formula; space group; case; method; remark; result
wurtzite gallium nitride; P6₃mc, hexagonal; Be-Si pair (BeGa–SiGa), charge 0; DFT-r2SCAN; such values missed their lab check; "initial-state N 1s core-level shift ΔE_B with respect to the perfect crystal for the atom at 1.0 Å from the defect centre -0.16 eV; initial-state N 1s core-level shift ΔE_B with respect to the perfect crystal for the atom at 2.0 Å from the defect centre -0.50 eV; initial-state N 1s core-level shift (CLS) in binding energy vs. pristine bulk, mean over 2 atoms 2.4 Å from the defect centre 0.37 eV; initial-state N 1s core-level shift (CLS) in binding energy vs. pristine bulk, mean over 2 atoms 2.9 Å from the defect centre -0.49 eV; initial-state N 1s core-level shift ΔE_B with respect to the perfect crystal for the atom at 3.3 Å from the defect centre 0.40 eV"
tetragonal SrTiO3; I4/mcm; Au on Ti's site, charge -2, spin 1/2, about C1 symmetry, nucleus: Ti with 6 O at 1.84 to 2.07 Å, 3.87 Å from the atom with the most spin; r2SCAN on HSE06 geometries; "this charge is never the stable one; some of the distortion may be the host's own"; local spin population from Voronoi analysis 0.033 electrons